First-principles data

| crystal | space group | system | theory | remark | result |
|---|---|---|---|---|---|
| cubic BN | - | Ni interstitial defect (Niᵢ), uncharged | r2SCAN | rough, as a distortion around the defect is nearly unstable | Ni–N stretching force constant for the nearest N atom 34.5 eV/Å²; bond-stretching force constant between nickel and its 2nd closest nitrogen atom 22.9 eV/Å²; longitudinal force constant ΦL(Ni–B) for the 2 B atoms nearest to Ni 14.6 eV/Å²; k_stretch(Ni–N) for the 3rd nearest N 19.2 eV/Å²; spring constant along the line from nickel to the 4th closest nitrogen atom 11.1 eV/Å²; k_stretch(Ni–B) for the 3rd nearest B 6.6 eV/Å² |
| P replacing Si at the (211) twin in C11b-structured WSi₂ | - | segregation site: most open Si, boundary area per solute atom = 0.85 nm² | r2SCAN | not checked against measurements | energy change on moving the solute from a substitutional site in bulk WSi₂ to the segregation site -0.16 eV |
| stack of 3 WSe₂ monolayers arranged AbA, BcB, CaC from bottom to top | - | stacking written from the bottom layer up, anion sites capitalized, field-effect doping with two symmetric gates, 300 K electronic temperature, no relaxation upon doping, top vacuum referenced to bottom vacuum, both extrapolated to the midpoint between the two surface atomic planes | rev-vdW-DF2 with spin-orbit coupling | the same calculation in r2SCAN+rVV10 missed its lab check | out-of-plane potential step at hole sheet concentration ps = 3×10¹³ cm⁻² -20.5 mV; out-of-plane potential step at hole sheet concentration ps = 1×10¹³ cm⁻² -46.7 mV; out-of-plane potential step at hole sheet concentration ps = 0.3×10¹³ cm⁻² -79.3 mV; potential step at charge neutrality -105.9 mV; electrostatic potential step at ne = 0.3×10¹³ cm⁻² -94.8 mV; electrostatic potential step at ne = 1×10¹³ cm⁻² -72.4 mV |
| gas-phase dissociation SiHMeCl2 → SiMeCl2 + H | - | - | r2SCAN-D4//ωB97X-D3(BJ) | not checked against measurements | BDE at 0 K 3.71 eV |
| aqueous conversion of [Fe(CH3N5)2(OH)2(H2O)2]⁺ (distorted octahedral, sextet, ligand bound by 2 ring N, protonated at ring N ×2) to [Fe(CH3N5)2(OH)2(H2O)]⁺ (trigonal bipyramidal, sextet, ligand bound by 2 ring N, protonated at ring N ×2) | - | balanced by liquid water; ligand, in any protonation state: 5-aminotetrazolate | r2SCAN-D4/SMD//B3LYP-D4 with no outer waters | not checked against measurements | standard-state Gibbs free energy change (25 °C) 6.6 kJ/mol |
| Ge | Fd-3m | Zr_Ge at the (111) extrinsic stacking fault, charge state 0 | r2SCAN (VASP) | - | relaxation volume far from the fault 5.4 Å3 |
| BHCl adsorbed on Rh(111) | - | - | rev-vdW-DF2 | this method missed its lab check | formation energy taking BH₃(g), HCl(g) and H₂(g) as reference states -2.46 eV |
| polar o-Hf₀.₅Zr₀.₅O₂ with 6.25% of the cations replaced by Sr and 3.12% of the O sites left vacant as compensation | - | σ = 0, Hf₁₅Zr₁₅Sr₂O₆₂ SQS (one configuration), monodomain, direction 1 = longest axis, direction 3 = +P defined from the fluorite structure | HSE06 | not checked against measurements | elastic stiffness C11 331 GPa; elastic stiffness C22 358 GPa; elastic stiffness C33 366 GPa; elastic stiffness C23 117 GPa; elastic stiffness C13 101 GPa; elastic stiffness C12 127 GPa |
| ordered Hf₀.₅Zr₀.₅O₂ | Pc | W-vacancy pair (WHf–VHf), atomically ordered alloy, global-minimum geometry for each charge state q | HSE06 | not checked against measurements | charge-state transition level (2-/3-) referenced to the VBM 3.78 eV |
| interstitial H in amorphous InGaZnO4 | - | mean over sites | r2SCAN | a learned potential made the glass; not checked against measurements; some of its traps are shallow in r2SCAN, and may ionise in a larger cell | hydride-to-hydroxyl conversion energy at charge -1 with two electrons trapped beside the OH -0.30 eV |
| gas-phase ion-pair formation e⁻ + AlCl2(OiPr) → AlCl(OiPr)⁺ (rearranged) + Cl⁻ + e⁻ | - | - | CCSD(T)//ωB97X-D3(BJ) | not checked against measurements | minimum energy thermochemically required for the reaction at 0 K 8.61 eV |
| wurtzite-type Al₀.₆₇Sc₀.₃₃N with lutetium substituted on 12.5% of the cation sites | - | fully relaxed, single Al₂₆Sc₁₆Lu₆N₄₈ SQS | r2SCAN | - | ε11^S (static, ⊥ c) 10.02; static k value along c at fixed strain 14.71 |
| wurtzite BeO | P6₃mc | B substituting for Be (BBe), 1E20 defects/cm3 of charge -1, B relaxes away from the ideal site, phonon scattering by carriers not included | PBEsol (partly with r2SCAN force constants) + T-matrix and Boltzmann transport | the same calculation in r2SCAN missed its lab check on dopants that give free carriers; the defect's scattering is probably a little low | phonon thermal conductivity normal to the c-axis at 300 K 138 W m-1 K-1; c-axis lattice thermal conductivity κL at 300 K 161 W m-1 K-1 |
| gaseous BH(OiPr) | - | name: hydrido(isopropoxo)boron | PBE0-D3(BJ)//ωB97X-D3(BJ) | not checked against measurements | ionisation energy (vertical) 7.81 eV; IE_ad 6.11 eV; adiabatic EA -0.02 eV; vertical detachment energy of the anion 0.27 eV |
| diamond cubic Si | Fd-3m | F at a substitutional site (FSi), neutral defect with 1 unpaired electron, F moves off the site, effectively an interstitial with an adjacent vacancy | PBEsol (partly with r2SCAN force constants) + T-matrix | not checked against measurements; leaves out scattering by the defect's spin or reorientation; rough, as its spin state depends on the k-points; rough, as an atom is too loosely held to be harmonic | phonon frequency at the scattering resonance 1.7 THz |
| single Mo adatom on a coherently strained Cu bilayer on a substrate of Ir(111) | - | - | transition-state theory on RPBE with r2SCAN+rVV10's prefactor | not checked against measurements; the adatom is metastable, as it's lower once it enters or rearranges the surface; functionals disagree on its spin; the added element's arrangement is assumed; only a scale, as the barrier is under 3 kT | rate constant k_hop(25 °C) per path, easiest direction 2.7e+12 s⁻¹; rate constant k_hop(100 °C) per path, easiest direction 2.9e+12 s⁻¹; rate constant k_hop(250 °C) per path, easiest direction 3.1e+12 s⁻¹; rate constant k_hop(400 °C) per path, easiest direction 3.2e+12 s⁻¹ |
| TiAl | P4/mmm | glide on (111) with slip vector 1/6[11-2], εxx = εyy = +2%, with x and y in the plane | RPBE on r2SCAN geometries | not checked against measurements | unstable stacking energy, atoms relaxed only perpendicular to the fault plane 334 mJ/m²; γ-surface energy at the full slip vector, atoms relaxed only perpendicular to the slip plane 173 mJ/m² |
| Hf(NH)Cl₃ adsorbed on HfN(100) exposing both Hf and N atoms | - | - | r2SCAN+rVV10//rev-vdW-DF2 | the same calculation in rev-vdW-DF2 missed its lab check | ΔE_form (ref. Hf(s), HCl(g), NH₃(g), H₂(g)) -9.95 eV |
| (101)-oriented α-cristobalite SiO₂ with a single-silanol surface concentration of 4.9 × 10¹⁴ cm⁻² | - | N atom (in a molecule with no bond to the surface; bonded to 2 C; accepting an H bond from O) of intact adsorbed 1,2,4-triazole, θ = 0.61 nm⁻² | r2SCAN on r2SCAN+rVV10 geometries | - | ground-state QTAIM charge of N -1.28 e; final-state partial charge on N from Bader analysis, including the charge of the core hole -1.13 e; gain in QTAIM electron population of the adsorbate due to the core hole (exaggerates the charge transfer) 0.11 |
| amorphous 1:3:6 indium-gallium-zinc oxide | - | O atom (bonded to 1 In and 3 Zn; 2.97 Å from the defect) at interstitial H (charge +1; as a hydroxyl; nearest metals Zn at 2.4 Å, Ga at 2.5 Å, Zn at 2.6 Å, Zn at 2.8 Å and Zn at 2.9 Å) | LAK on r2SCAN geometries | such values missed their lab check; a learned potential made the glass | ¹⁷O QCC (C_Q) 2.82 MHz |
| hexafluorobutadiene adsorbed on amorphous HfO2 with 6.7 OH per nm² | - | molecular adsorption, coverage 0.84 nm⁻² | r2SCAN+rVV10 | not checked against measurements; one small patch, and a learned potential made the glass | adsorbate binding energy Eb (more negative = stronger binding) -0.86 eV |
| 2H-MoS₂ (P63/mmc) containing 2.3×10²¹ cm⁻³ substitutional Re_Mo defects (12.5% of Mo sites) | - | non-SOC calculation, bulk layered phase, ordered array of charge-neutral dopants, undoped lattice constants from r2SCAN+rVV10 | r2SCAN on r2SCAN+rVV10 geometries | not checked against measurements | ratio of doped to pristine band group velocity at the Fermi level, with supercell folding corrected for 1.1; unfolded spectral weight at the Fermi level 83 %; Re character of the band at the Fermi surface 14 %; Fermi-surface band character from the original atom on the dopant site, before substitution 8.9 % |
| the reaction Co(iPr-amd)2(g) + 9 H2(g) → Co(s) + 4 HCN(g) + 12 CH4(g) | - | iPr-amd: N,N'-diisopropylacetamidinate | r2SCAN+rVV10//rev-vdW-DF2 | this method missed its lab check, putting depositions too far uphill | ΔEel for the reaction -2.23 eV; reaction free energy at 200 °C with each gas at 1 bar -6.98 eV; reaction free energy at 300 °C with each gas at 1 bar -8.06 eV; reaction free energy at 400 °C with each gas at 1 bar -9.09 eV |
| GaN:Se (P6_3mc, N_Se = 6.1×10²⁰ cm⁻³, substitutional on 1.39% of the N sublattice) | - | without spin-orbit coupling, periodic arrangement of neutral dopant atoms, undoped bulk r2SCAN cell dimensions | TASK on r2SCAN geometries | not checked against measurements | ΔEV on doping (host-core aligned) -0.010 eV; fraction of spectral weight preserved at the valence band edge 99 %; atom-projected weight of Se at the valence band edge EV 0.9 %; dopant-induced CB edge shift (host-core reference) -0.030 eV; retained spectral weight at the conduction band minimum (CBM) 98 %; Se contribution to the conduction band minimum 0.4 % |